Simulation summary

compound & system & functional & remark & solution energy (taking up corundum and HF and giving off monoclinic HfO2 and H2O) [eV per Al] & change in vacuum-level discontinuity on dopant incorporation (surface near the dopants minus remote surface) [eV] \\
\hline
free-standing HfO$_2$ slab (parent phase: monoclinic P21/c, orientation: ($\bar{1}$11), cation layers: 6) & bare, doped with 1 Al for Hf and 1 F for O per 44 Å² cell, dopants in the second cation layer & LDA on r²SCAN+rVV10 geometries & not checked against measurements & 0.231 & 0.04 \\